Computed values

* clean TiN (100) facet, reaction [C6H5N]H* + InCp → [C6H5N]In* + CpH (InCp = (cyclopentadienyl)indium) at a full inhibitor layer of aniline (bound by aniline → C6H6N* + ½ H2; 4.5 per nm²), less one molecule per cell,, 1.78 nm² cell, gas at 10 Pa: transition-state theory on r2SCAN+rVV10 (remark: not checked against measurements; its electronic state is in doubt; with estimated vibrations) common logarithm of the net per-site reaction rate in s⁻¹ at 150 °C, competition from other reactions ignored -9.9, common logarithm of the net per-site reaction rate in s⁻¹ at 250 °C, competition from other reactions ignored -7.9, common logarithm of the net per-site reaction rate in s⁻¹ at 350 °C, competition from other reactions ignored -6.6
* bare Co(0001) slab, H2 adsorbed on a full inhibitor layer of acetic acid (bound by AcOH → C2H3O2* + ½ H2; 6.8 per nm²), 1.47 nm² cell, gas at 10 Pa: transition-state theory on r2SCAN+rVV10 (remark: this method missed its lab check on layers' densities and losses; includes a rearrangement of the surface) log10 of the equilibrium fractional coverage by the intact molecule at 250 °C, ignoring reactions -10.9
* bare Mo(110), MoF6 adsorbed on a full inhibitor layer of butanal (bound by butanal → C4H7O* + ½ H2; 5.9 per nm²), 1.54 nm² cell: transition-state theory on rev-vdW-DF2//r2SCAN+rVV10 (remark: not checked against measurements; each molecule is taken to wait as the bound ion; the adsorbed precursor is ionized, so this holds only at about one per cell; with estimated vibrations) Arrhenius activation energy for molecular desorption (400 °C) 1.19 eV, base-10 logarithm of the rate constant for desorption of the intact molecule in s⁻¹ at 250 °C 3.8, base-10 logarithm of the rate constant for desorption of the intact molecule in s⁻¹ at 400 °C 6.4, base-10 logarithm of the rate constant for desorption of the intact molecule in s⁻¹ at 550 °C 8.0
* disordered RuO2/Ru(0001) with 3.8 OH nm⁻², a stand-in for ruthenium's native oxide, bis(cyclopentadienyl)ruthenium adsorbed, 1.57 nm² cell: optB88-vdW//r2SCAN+rVV10 (remark: not checked against measurements; its electronic state is in doubt; one patch of a glass that a learned potential made) E_ads of the molecule (negative = bound) -1.12 eV
* Si0.5Ge0.5(100), with OH on each dimer's Si and H on its Ge, on alternate sides of the row, tetrakis(dimethylamido)hafnium adsorbed on a full inhibitor layer of (dimethylamino)trimethylsilane (bound by SiMe3(NMe2) + H* → SiC3H9* + C2H7N; 3.3 per nm²), less one molecule per cell,, 1.22 nm² cell, gas at 10 Pa: transition-state theory on optB88-vdW//r2SCAN+rVV10 (remark: not checked against measurements; one random arrangement of the alloy; with estimated vibrations) log10 of the equilibrium fractional coverage by the intact molecule at 250 °C, ignoring reactions -5.9
* amorphous Ta2O5 with 4.7 OH per nm², carrying the product of O-H* + Ru(acac)2(CO)2 → O-Ru(acac)(CO)2* + Hacac, reaction Ru(acac)(CO)2* + H2 → RuH(CO)2* + Hacac, 1.27 nm² cell, gas at 10 Pa: transition-state theory on optB88-vdW//r2SCAN+rVV10 (remark: not checked against measurements; a lower path may exist; one patch of a glass that a learned potential made; the precursor's own reaction is doubtful; the reference surface relaxed to a lower form; the slab has a lower form) Arrhenius activation energy at 250 °C, relative to the adsorbed state 1.71 eV, log10[k(250 °C)/s⁻¹] for the adsorbed precursor state reacting -5.8, log10 of the rate constant of the reverse reaction in s⁻¹ at 250 °C 2.4, log10 of the reaction probability at 250 °C -18.0
* bare C54 TiSi2(001) surface, reaction MoCl5 → MoCl4* + Cl* at a full inhibitor layer of ethanol (bound by EtOH → C2H5O* + H*; 5.1 per nm²), less one molecule per cell,, 1.57 nm² cell: optB88-vdW//r2SCAN+rVV10 (remark: not checked against measurements; the inhibitors move aside, over an unknown barrier; the slab has a lower form) E(adsorbed products) − E(separated reactants) -2.81 eV
* hexagonal-phase La2O3(0001) hydroxylated to 10.0 OH groups/nm², HfCl4 adsorbed on a full inhibitor layer of butanethiol (bound by BuSH + OH* → C4H9S* + H2O; 5.8 per nm²), less one molecule per cell,, 1.20 nm² cell: rev-vdW-DF2//r2SCAN+rVV10 (remark: not checked against measurements; the slab has a lower form; the surface has many forms, and lower ones may exist) E_ads of the molecule (negative = bound) -0.49 eV
* a-HfO2 (6.7 OH/nm²), reaction O-H* + ZrCl4 → O-ZrCl3* + HCl at a full inhibitor layer of aniline (bound by aniline + OH* → C6H6N* + H2O; 4.2 per nm²), less one molecule per cell,, 1.19 nm² cell, gas at 10 Pa: transition-state theory on ωB97M-V//r2SCAN+rVV10 (remark: not checked against measurements; one patch of a glass that a learned potential made; with estimated vibrations) common logarithm of the net per-site reaction rate in s⁻¹ at 150 °C, competition from other reactions ignored -2.3, common logarithm of the net per-site reaction rate in s⁻¹ at 250 °C, competition from other reactions ignored 0.6, common logarithm of the net per-site reaction rate in s⁻¹ at 350 °C, competition from other reactions ignored 2.6
* dimerized Si(100)-(2×1) slab bearing one NH2 per dimer along one side of the row and one H per dimer along the other, reaction Si-H* + HfCp(NMe2)3 → Si-Hf(C5H5)(NMe2)2* + HNMe2 (HfCp(NMe2)3 = (cyclopentadienyl)tris(dimethylamido)hafnium), 1.18 nm² cell: HSE06-D3(BJ)//r2SCAN+rVV10 (remark: not checked against measurements) E(adsorbed products) − E(separated reactants) -0.39 eV, net reaction energy with reactants and products at infinite separation -0.17 eV, product desorption energy 0.22 eV
* bare W(110) slab, tetrakis(dimethylamido)hafnium adsorbed on a full inhibitor layer of pinacolborane (bound by HBpin → BC6H12O2* + ½ H2; 2.7 per nm²), 1.48 nm² cell: transition-state theory on optB88-vdW//r2SCAN+rVV10 (remark: not checked against measurements; with estimated vibrations) Arrhenius activation energy for molecular desorption (250 °C) 0.86 eV, base-10 logarithm of the rate constant for desorption of the intact molecule in s⁻¹ at 150 °C 8.8, base-10 logarithm of the rate constant for desorption of the intact molecule in s⁻¹ at 250 °C 10.8, base-10 logarithm of the rate constant for desorption of the intact molecule in s⁻¹ at 350 °C 12.1
* a-SiO2 (4.1 OH/nm²), reaction O-[C5H10F3Si]* + Ru(EtCp)2 → O-Ru(EtCp)* + [C5H10F3Si]EtCp (Ru(EtCp)2 = bis(ethylcyclopentadienyl)ruthenium) at a full inhibitor layer of (dimethylamino)dimethyl(3,3,3-trifluoropropyl)silane (bound by SiMe2(C2H4CF3)(NMe2) + H* → SiC5H10F3* + C2H7N; 2.1 per nm²), less one molecule per cell,, 1.45 nm² cell: optB88-vdW//r2SCAN+rVV10 (remark: not checked against measurements; one patch of a glass that a learned potential made; the slab has a lower form) E(adsorbed products) − E(separated reactants) 1.58 eV